Computed values

Calculations on Be<sub>2</sub>BPN<sub>4</sub> [Pc, no. 7] with HSE06 hybrid DFT yield a net magnetization of 0.00 μB/atom.
With HSE06 hybrid DFT, we obtain for Al<sub>3</sub>GaMg<sub>2</sub>C<sub>4</sub> [P-3m1, no. 164] a net magnetization of 0.00 μB/atom.
Calculations on Be<sub>3</sub>MgTe<sub>4</sub> [P-43m, no. 215] with r²SCAN+rVV10 yield a net magnetization of 0.00 μB/atom.
With r2SCAN meta-GGA, we obtain for Sc2HfB4N [R-3m] a net magnetization of 0.00 μB/atom.
Calculations on BiMnSbO6 [P312] with r²SCAN+rVV10 yield a net magnetization of 0.00 μB/atom.
Calculations on Ga<sub>3</sub>Ni<sub>8</sub>ZrMg<sub>3</sub>Ge [Pm-3m, no. 221] with r2SCAN meta-GGA (remark: the magnetic order is undecided) yield a net magnetization of 0.00 μB/atom.
With r²SCAN+D4, we obtain for W<sub>2</sub>Si<sub>3</sub>As<sub>3</sub>SeS<sub>3</sub> [R3, no. 146] a net magnetization of 0.00 μB/atom.
With HSE06 hybrid DFT, we obtain for GaCuGeSiP<sub>4</sub> [I-4, no. 82] a net magnetization of 0.00 μB/atom.
Calculations on K<sub>6</sub>Ta<sub>3</sub>Nb<sub>3</sub>O<sub>24</sub>B<sub>4</sub> [P-62m, no. 189] with r2SCAN meta-GGA yield a net magnetization of 0.00 μB/atom.
Calculations on MoO<sub>3</sub> (molybdenum trioxide) [R3m, no. 160] with r²SCAN+rVV10 yield a net magnetization of 0.00 μB/atom.
Calculations on SnNaB<sub>6</sub> [Cmce, no. 64] with r2SCAN meta-GGA yield a net magnetization of 0.00 μB/atom.
With SCAN, we obtain for HfIr3H [Pm-3m] a net magnetization of 0.00 μB/atom.
Calculations on willemite-II Si3N4 [I-43d] with r²SCAN+rVV10 yield a net magnetization of 0.00 μB/atom.
With r2SCAN meta-GGA, we obtain for Ga<sub>2</sub>Gd<sub>4</sub>O<sub>9</sub> [P2<sub>1</sub>/c, no. 14] (remark: the magnetic order is undecided) a net magnetization of 0.00 μB/atom.
With r2SCAN meta-GGA, we obtain for TaInBr<sub>3</sub> [R-3, no. 148] a net magnetization of 0.00 μB/atom.
Calculations on TiGeWO6 [Cc] with r²SCANh yield a net magnetization of 0.00 μB/atom.
With r²SCAN+rVV10, we obtain for Zr<sub>3</sub>Se<sub>4</sub> [Cmmm, no. 65] a net magnetization of 0.00 μB/atom.
Calculations on TaAsP [C2/m, no. 12] with r2SCAN meta-GGA yield a net magnetization of 0.00 μB/atom.
Calculations on AlSnGeSb [R3m] with r²SCAN+rVV10 yield a net magnetization of 0.00 μB/atom.
With r²SCAN+rVV10, we obtain for Mo8BS16Br3 [R3] a net magnetization of 0.00 μB/atom.
With r2SCAN meta-GGA, we obtain for SnWO4 [Pnna] a net magnetization of 0.00 μB/atom.
With r²SCAN+U, we obtain for NiPd(BO3)2 [R-3] a net magnetization of 0.00 μB/atom.
With r²SCAN+rVV10, we obtain for Ba<sub>6</sub>O [R-3, no. 148] a net magnetization of 0.11 μB/atom.
Calculations on YTiRuO6 [P312] with r2SCAN meta-GGA yield a net magnetization of 0.00 μB/atom.
With r2SCAN meta-GGA, we obtain for Al<sub>6</sub>Ni<sub>5</sub>O<sub>14</sub> [P-1, no. 2] a net magnetization of 0.00 μB/atom.
With r2SCAN meta-GGA, we obtain for GeSi5 [Pbam] a net magnetization of 0.00 μB/atom.
Calculations on InTeI [P3m1, no. 156] with r²SCAN+rVV10 yield a net magnetization of 0.00 μB/atom.
Calculations on AgCa<sub>3</sub>HClF<sub>3</sub> [Imm2, no. 44] with r2SCAN meta-GGA yield a net magnetization of 0.00 μB/atom.
Calculations on Sm<sub>3</sub>NaSiTe<sub>3</sub>S<sub>4</sub> [P6<sub>3</sub>, no. 173] with HSE06 hybrid DFT (remark: 4f moments left out) yield a net magnetization of 0.00 μB/atom.
Calculations on Nb6CdSi [F4132] with r2SCAN meta-GGA yield a net magnetization of 0.00 μB/atom.
With r2SCAN meta-GGA, we obtain for pyrite-type germanium dioxide a net magnetization of 0.00 μB/atom.
Calculations on Li<sub>2</sub>Si<sub>2</sub>O<sub>5</sub> (lithium disilicate) [P2<sub>1</sub>/c, no. 14] with r2SCAN meta-GGA yield a net magnetization of 0.00 μB/atom.